| Compound | Symmetry | Case | Theory | Result |
|---|---|---|---|---|
| NbOFBr2 | C2, No. 5 | - | SevenNet-l3i5+D3(BJ) (machine-learned potential) | bulk modulus 16 GPa |
| SrCa2Si | P4/mmm | on the lattice of SrCa2Ga | DFT (LDA) | density of states within about 0.2 eV of the Fermi energy 0.884 states/eV per atom; ⟨vF⟩ 3.400 10⁵ m/s |